EAM (force field) predicts that CoAg$_{6}$ [R$\bar{3}$, rhombohedral] has a bulk modulus K of 115 GPa.

EAM (force field) gives Pt$_{3}$Co [Pmmn, orthorhombic] a bulk modulus K of 249 GPa.

MACE-MPA-0 (machine-learned potential) predicts that Ga$_{2}$In$_{2}$Sc$_{3}$N$_{7}$ [R3m, rhombohedral] has a bulk modulus K of 181 GPa.

DFT-PBEsol predicts that Fe$_{2}$WCSn [P4/mmm, tetragonal] has a bulk modulus K of 221 GPa.

DFT-r2SCAN predicts that Co$_{3}$Mn$_{2}$Si [P6$_{3}$/mmc, hexagonal] (lattice fixed to that of Ti$_{2}$Co$_{3}$Si) has a bulk modulus K of 161 GPa.

DFT-PBEsol gives ZnAuY$_{2}$ [Fm$\bar{3}$m, cubic] a bulk modulus K of 82 GPa.

PET-OMat-S (machine-learned potential) gives Ni$_{3}$NbTi$_{2}$ [Amm2, orthorhombic] a bulk modulus K of 150 GPa.

DFT-r2SCAN gives GaZnTi [P6$_{3}$/mmc, hexagonal] a bulk modulus K of 123 GPa.

PET-OMat-S (machine-learned potential) gives NiIrFeTa [Pmmm, orthorhombic] a bulk modulus K of 208 GPa.

MACE-MPA-0 (machine-learned potential) predicts that LiLa2NbO6 [R3] has a bulk modulus K of 58 GPa.

DFT-HSE06 gives silver gallium disulfide [P3m1, trigonal] a bulk modulus K of 79 GPa. When AgGaS2 (I-42d) is measured, the bulk modulus is 66.8 GPa.

DFT-r2SCAN gives Ta$_{2}$MgB$_{6}$ [P6/mmm, hexagonal] a bulk modulus K of 266 GPa.

PET-OMat-S+D3(BJ) (machine-learned potential) gives Al$_{2}$Cd$_{2}$Te$_{4}$Se [P$\bar{3}$m1, trigonal] a bulk modulus K of 34 GPa.

BEEF-vdW predicts that alpha-scandium has a bulk modulus K of 54 GPa. As measured, it has a bulk modulus of 56.7 GPa (298 K).

DFT-PBEsol gives FeMnF$_{6}$ [R$\bar{3}$, rhombohedral] (remark: not the ground state) a bulk modulus K of 13 GPa.

rVV10 predicts that C2H7N3S2 [P-1] has a bulk modulus K of 24 GPa.

PET-OMat-S (machine-learned potential) predicts that Ni$_{3}$PtFe [Imm2, orthorhombic] has a bulk modulus K of 199 GPa.

MACE-MPA-0 (machine-learned potential) gives RuMo$_{2}$Ti$_{2}$ [I4/mmm, tetragonal] a bulk modulus K of 225 GPa.

BEEF-vdW gives Al$_{2}$TeS$_{4}$ [C2/m, monoclinic] (lattice fixed to that of In$_{2}$TeS$_{4}$) a bulk modulus K of 7 GPa.

MACE-MPA-0 (machine-learned potential) gives PdPt$_{2}$TeSe$_{5}$ [Cm, monoclinic] (remark: doubtful: it relaxed to a cell whose proportions differ from the given one's by over 8%) a bulk modulus K of 45 GPa.

DFT-PBEsol gives AlCd$_{2}$CuTe$_{4}$ [I$\bar{4}$2m, tetragonal] a bulk modulus K of 48 GPa.

PET-OMat-S (machine-learned potential) predicts that CuIn$_{2}$Sb [Amm2, orthorhombic] has a bulk modulus K of 46 GPa.

PET-OMat-S (machine-learned potential) predicts that PtCo$_{5}$TaTi [Pmm2, orthorhombic] has a bulk modulus K of 198 GPa.

DFT-r2SCAN predicts that PdFe$_{2}$Mn$_{3}$ [P3m1, trigonal] (remark: not the ground state) has a bulk modulus K of 101 GPa.

vdW-DF2 gives SnClI [Pnma, orthorhombic] a bulk modulus K of 12 GPa.

DFT-r2SCAN gives PbCd$_{3}$Se$_{4}$ [Pm$\bar{3}$m, cubic] a bulk modulus K of 63 GPa.

PET-MAD-S 1.6 (machine-learned potential) predicts that Ag$_{2}$CuFr$_{3}$P$_{2}$ [C2/m, monoclinic] has a bulk modulus K of 25 GPa.

PET-MAD-S 1.6 (machine-learned potential) predicts that CaGa2Te4 [P-42m] has a bulk modulus K of 28 GPa.

PET-OMat-S (machine-learned potential) gives Ga$_{3}$Co$_{2}$V$_{3}$ [P$\bar{6}$2m, hexagonal] a bulk modulus K of 163 GPa.

SevenNet-0 (machine-learned potential) predicts that Si$_{2}$Ge$_{3}$C [Cm, monoclinic] (remark: doubtful: it relaxed to a cell whose proportions differ from the given one's by over 8%) has a bulk modulus K of 88 GPa.

EAM (force field) gives Pt5Ag3 [Amm2] a bulk modulus K of 203 GPa.

DFT-HSE06 predicts that MnHfSb2 [P-3m1] has a bulk modulus K of 64 GPa.